DFT results

the reaction BO* → B* + O* on W(110) by harmonic transition-state theory on rev-vdW-DF2 (remark: this method missed its lab check on barriers) → log₁₀ of the forward rate constant kf (s⁻¹) at 200 °C 2.2, log₁₀ of the forward rate constant kf (s⁻¹) at 300 °C 4.1, log₁₀ of the forward rate constant kf (s⁻¹) at 400 °C 5.4, log10 of the reverse rate constant in s⁻¹ at 300 °C, per site at unit coverages 0.4
the reaction Al(CH3)3Br* + TiBr3* → Al(CH3)2Br* + Ti(CH3)Br3* on Al-terminated γ-TiAl(110) by harmonic transition-state theory on RPBE//rev-vdW-DF2 (remark: may include the slab's own magnetism; the barrier may be too low, as DFT didn't follow the whole path; only an estimate, as no saddle converged) → log10 of the forward rate constant in site⁻¹ s⁻¹ at 200 °C and unit coverages 6.6, log10 of the forward rate constant in site⁻¹ s⁻¹ at 300 °C and unit coverages 7.4, log10 of the forward rate constant in site⁻¹ s⁻¹ at 400 °C and unit coverages 8.0
the reaction SiHF* → SiH* + F* on Ru/Si-terminated CsCl-type RuSi(110) by harmonic transition-state theory on rev-vdW-DF2 (remark: this method missed its lab check on barriers; the saddle has no imaginary mode on a rigid slab) → log₁₀ of the forward rate constant kf (s⁻¹) at 200 °C 4.8, log₁₀ of the forward rate constant kf (s⁻¹) at 300 °C 6.1, log₁₀ of the forward rate constant kf (s⁻¹) at 400 °C 7.0, log10 of the reverse rate constant in s⁻¹ at 300 °C, per site at unit coverages 12.5
surface reaction CH₃CHCH₂_ads → CH₃CHCH_ads + H_ads on single-crystal Rh(211) by harmonic transition-state theory on optB88-vdW//rev-vdW-DF2 (remark: the same calculation in rev-vdW-DF2 missed its lab check on barriers) → log₁₀ of the forward rate constant kf (s⁻¹) at 200 °C 8.9, log₁₀ of the forward rate constant kf (s⁻¹) at 300 °C 9.6, log₁₀ of the forward rate constant kf (s⁻¹) at 400 °C 10.1, log10 of the reverse rate constant in s⁻¹ at 300 °C, per site at unit coverages 8.6, log10 of the probability of reaction per surface impingement from the gas at 300 °C 0.0
the reaction Ru(CH2CHCH2)* + H* → Ru* + CH3CHCH2* on Ru(0001) by harmonic transition-state theory on RPBE//rev-vdW-DF2 (remark: the saddle is only one stage's, and another may be higher; DFT didn't follow the whole path) → log10 of the forward rate constant in site⁻¹ s⁻¹ at 200 °C and unit coverages -4.5, log10 of the forward rate constant in site⁻¹ s⁻¹ at 300 °C and unit coverages -1.6, log10 of the forward rate constant in site⁻¹ s⁻¹ at 400 °C and unit coverages 0.4, log10 of the reverse rate constant in s⁻¹ at 300 °C, per site at unit coverages 5.1
reaction Ir(EtCp)(cod)* → Ir(cyclo[C(CHCH3)CHCHCHCH])(cod)* + H* on Ir(111), cod: 1,5-cyclooctadiene by harmonic transition-state theory on rev-vdW-DF2 (remark: this method missed its lab check on barriers) → log₁₀ of the forward rate constant kf (s⁻¹) at 200 °C 8.8, log₁₀ of the forward rate constant kf (s⁻¹) at 300 °C 9.5, log₁₀ of the forward rate constant kf (s⁻¹) at 400 °C 9.9, log10 of the reverse rate constant in s⁻¹ at 300 °C, per site at unit coverages -15.6, log10 of the probability of reaction per surface impingement from the gas at 300 °C 0.0
surface reaction SiCl₃_ads → SiCl₂_ads + Cl_ads on single-crystal Mo(111) by harmonic transition-state theory on rev-vdW-DF2 (remark: this method missed its lab check on barriers; further bonds break past the saddle) → log₁₀ of the forward rate constant kf (s⁻¹) at 200 °C 10.6, log₁₀ of the forward rate constant kf (s⁻¹) at 300 °C 11.0, log₁₀ of the forward rate constant kf (s⁻¹) at 400 °C 11.3, log10 of the reverse rate constant in s⁻¹ at 300 °C, per site at unit coverages 4.0
conversion of surface-bound cyclopentadienyl into surface-bound cyclo[CCHCHCHCH] and an adsorbed hydrogen atom on the Co/Si-terminated (110) face of CoSi₂ by harmonic transition-state theory on r2SCAN+rVV10//rev-vdW-DF2 (remark: the same calculation in rev-vdW-DF2 missed its lab check on barriers) → log₁₀ of the forward rate constant kf (s⁻¹) at 200 °C 3.0, log₁₀ of the forward rate constant kf (s⁻¹) at 300 °C 4.9, log₁₀ of the forward rate constant kf (s⁻¹) at 400 °C 6.3, log10 of the reverse rate constant in s⁻¹ at 300 °C, per site at unit coverages 5.3